Simulation summary

Within MACE-MPA-0 (machine-learned potential), Ga7 P1 Sb6 (#119) is found to have a formation energy per atom of -0.17 eV atom⁻¹.
Within r2SCAN+D3(BJ)-ATM, Ca1 K2 S4 Zr1 (#10) is found to have a formation energy per atom of -2.00 eV atom⁻¹.
Within hybrid DFT (HSE06), I8 Li1 Rb3 (#8) (remark: doubtful: it includes the strain energy of another functional's geometry) is found to have a formation energy per atom of -1.10 eV atom⁻¹.
C2 Ge2 Sn1 Ta5 (#160) was studied in DFT (LDA) (remark: doubtful: it includes the strain energy of another functional's geometry), where its formation energy per atom equals 0.30 eV atom⁻¹.
Within DFT-PBEsol, B1 Ga1 N1 P1 (#26) is found to have a formation energy per atom of -0.38 eV atom⁻¹.
Within rVV10, S3 Sb1 Zn1 (#12) is found to have a formation energy per atom of -0.31 eV atom⁻¹.
Within BLYP, Bi1 Li2 O6 Ta1 (#146) (remark: doubtful: it includes the strain energy of another functional's geometry) is found to have a formation energy per atom of -1.99 eV atom⁻¹.
Within PET-MAD-S 1.6 (machine-learned potential), I5 In2 K3 (#12) is found to have a formation energy per atom of -1.34 eV atom⁻¹.
Within SCAN, Bi1 In1 O2 Y6 (#225) is found to have a formation energy per atom of -1.59 eV atom⁻¹.
MgLa2SnO6 (R-3) was studied in DFT (r2SCAN), where its formation energy per atom equals -3.06 eV atom⁻¹.
Ba1 Ge1 H1 In1 (#156) was studied in RPA@r2SCAN, where its formation energy per atom equals -0.51 eV atom⁻¹.
Within mBEEF, Mo3 N4 W1 (#25) (remark: doubtful: it includes the strain energy of another functional's geometry) is found to have a formation energy per atom of -0.20 eV atom⁻¹.
Within SOGGA, Ag1 Al1 Ge1 S4 (#82) is found to have a formation energy per atom of -0.55 eV atom⁻¹.
Within DFT-PBEsol, Mn1 Ta2 Ti3 (#166) is found to have a formation energy per atom of -0.08 eV atom⁻¹.
Within DFT (LDA), beta-lutetium pyrosilicate is found to have a formation energy per atom of -3.59 eV atom⁻¹.
Au2 Mo1 Ta1 (#65) was studied in AM05 (remark: doubtful: it includes the strain energy of another functional's geometry), where its formation energy per atom equals 0.08 eV atom⁻¹.
Within DFT-PBEsol, LaPd4Ag2 (I4/mmm) is found to have a formation energy per atom of -0.41 eV atom⁻¹.
Within DFT-PBEsol, Sn4 Sr1 (#139) is found to have a formation energy per atom of -0.28 eV atom⁻¹.
Cd1 Pb3 Sn2 Te6 (#38) was studied in MACE-MPA-0 (machine-learned potential), where its formation energy per atom equals -0.36 eV atom⁻¹.
Al1 Fe1 O2 Sr6 (#225) was studied in DFT (LDA) (remark: doubtful), where its formation energy per atom equals -0.97 eV atom⁻¹.
TiPdGeSi (Pmn21) was studied in DFT (r2SCAN), where its formation energy per atom equals -0.42 eV atom⁻¹.
Within DFT-PBEsol, Ag1 La1 S1 Se1 (#166) is found to have a formation energy per atom of -1.36 eV atom⁻¹.
Within hybrid DFT (HSE06), InTaSe4 (P2/c) is found to have a formation energy per atom of -0.59 eV atom⁻¹.
MgHg5S2Te4 (P3m1) was studied in MACE-MPA-0 (machine-learned potential), where its formation energy per atom equals -0.26 eV atom⁻¹.